Calculated properties

Mn4OsIr2Ga (114) (I-4m2, #119) | r2SCAN | work function Φ: 4.75 eV
Cu2MnTiO6 (P2/m, #10) | r²SCAN+U | mean atomic volume: 10.2 Å^3/atom
orthorhombic CoTe2 (Pnnm), (101) surface | r2SCAN | work function Φ: 4.70 eV
Hf2Mo2N (P4/mmm) | r2SCAN (remark: the magnetic order is undecided) | magnetic moment: 0.03 Bohr magnetons per atom
Zn2SeS (P-42c) | a photovoltaic cell's simulation (drift-diffusion, with HSE06's gap and AMSET on r²SCAN's bands) | optical-to-electrical conversion efficiency under 405 nm laser irradiation: 65.8 % | FF (laser, λ = 405 nm): 87 % | short-circuit current per unit incident power under 405 nm laser illumination: 324 mA/W | open-circuit voltage under 405 nm laser illumination: 2.32 V
CoRhIn2 (Fm-3m) | r2SCAN | compression modulus: 141 GPa
AgZnAlO3 (P4/nmm, #129) | r2SCAN | theoretical band gap Eg: 0.00 eV
Pb3ZrO5 (P-1) | r²SCAN+rVV10 | E_form: -2.04 eV atom⁻¹
NiCoScF7 (Cc, #9) | r²SCAN+U+rVV10 | magnetic moment: 0.00 Bohr magnetons per atom
CdBeSe2 (Pna21) | r²SCAN+rVV10 | E_form: -0.81 eV atom⁻¹
Mg3MnScN4 (P21/m, #11) | r2SCAN | magnetic moment: 0.00 Bohr magnetons per atom
La3Y2Si5 (C2/m, #12) | r2SCAN | E_form: -0.84 eV atom⁻¹
YBiSe3 (P21/m, #11), nonmagnetic calculation | r²SCAN+rVV10 | mean atomic volume: 27.0 Å^3/atom
TlPd2TiO5 (P3m1) | r2SCAN | mean atomic volume: 12.9 Å^3/atom
SrMg2O3 (Cmcm, #63) | r2SCAN | density: 4.03 g/cm³ | ΔE vs. competing phases: 76 meV per atom | cohesive energy of the solid: 5.19 eV atom⁻¹
ZrRuF8 (P21/c, #14) | r²SCAN+rVV10 | mean atomic volume: 12.0 Å^3/atom
La2Co3CuGe4 (103) (P-4m2, #115) | r2SCAN | E_surf: 1.09 J m-2
Li2GaGe (0001) (P-3m1, #164) | PBEsol | E_surf: 0.40 J m-2
AsF (P1) | r²SCAN+rVV10 | E_form: -1.51 eV atom⁻¹
La2TbTiO6 (P21/c, #14) | r²SCAN+U (remark: 4f moments left out; the magnetic order is undecided) | magnetic moment: 0.10 Bohr magnetons per atom
In2RuO6 (R-3m, #166) | r2SCAN | density: 6.60 g/cm³ | ΔE vs. competing phases: 271 meV per atom | cohesive energy of the solid: 4.29 eV atom⁻¹
PtOF2 (Pbcn, #60) | r²SCAN+rVV10 | mean atomic volume: 11.4 Å^3/atom
ErRu3O9 (R-3m, #166) | r2SCAN | E_form: -1.59 eV atom⁻¹
V6NiGe (Pm-3, #200) | r2SCAN | E_form: -0.24 eV atom⁻¹
MnTi2N2 (P4/nmm, #129), double counting: fixed, bands: r2scan, kelvin: 600 | r²SCAN+DMFT at 600 K with a fixed double counting | percentage of magnetic-ion-derived states at the poorer edge of the DMFT gap Eg, reported as 0 if Eg is zero or set by a wide band: 0.00 %
Sc2Au3P4 (P4/mmm, #123) | r²SCAN+rVV10 | E_form: -0.53 eV atom⁻¹
Mn3SbAs (11-20) (P3m1, #156) | r²SCAN+rVV10 | E_surf: 0.78 J m-2
Zn4P2S (P42/nmc), (101) surface | r²SCAN+rVV10 | E_surf: 0.79 J m-2
Ca4Y2Mn3Al9 (02-21) (P-3m1, #164) | r2SCAN | E_surf: 1.17 J m-2
BaPoO3 (Imma, #74) | r²SCAN, harmonic | min ω_opt(Γ) (r2SCAN, < 0 if imaginary): -209 cm⁻¹ | maximum Γ-point phonon frequency ω_max (r²SCAN, no non-analytic term correction): 605 cm⁻¹ | softest cell-doubling zone-boundary phonon in r2SCAN (imaginary frequencies given as negative): -199 cm⁻¹ | max. imag. phonon freq. (r2SCAN, listed as negative, 0 if none): -209 cm⁻¹ | ω_max (r2SCAN): 660 cm⁻¹
Y6Rh5Cu (111) (Cmmm, #65) | r2SCAN | E_surf: 1.33 J m-2
NaSnN (P63mc, #186) | r2SCAN | compression modulus: 59 GPa